* ordered Mg0.4Cd0.6Se0.2Te0.8 in R3m, +0.8% biaxial strain parallel to (10-10): r2SCAN lowest zone-center optical phonon frequency (negative if imaginary) 22.43 cm-1
* Al2NP in Pmc21, -2% biaxial strain parallel to (010): r2SCAN lowest zone-center optical phonon frequency (negative if imaginary) 148.1 cm-1, lattice thermal conductivity (κ_xx + κ_yy + κ_zz)/3 at 300 K 67.00 W/(m K), orientation-averaged phonon thermal conductivity at 300 K for isotopically pure material 67.02 W/(m K)
* ordered CdS0.25Se0.75 in I-42m: PBEsol volume per atom 27.2 A^3/atom
* SrVF6 in R-3m, -1% biaxial strain in the (11-20) plane: HSE06 maximum local spin moment 0.833 μB, elastic strain energy -0.341 meV/atom, average in-plane stress (σ_xx + σ_yy)/2 (tensile > 0) -0.557 GPa
* GaAlN2 in R-3m, +1.5% uniaxial strain along [0001]: HSE06 computed E_g^dir 3.821 eV
* CeAu2Cd in Fm-3m: PBEsol volume per atom 21.2 A^3/atom
* Ag2Tl in Cm: PBEsol formation energy from the elements 0.12 eV per atom
* ordered Ba0.25Ca0.75Se in Cmmm: SevenNet-l3i5+D3(BJ) (machine-learned potential) volume per atom 28.1 A^3/atom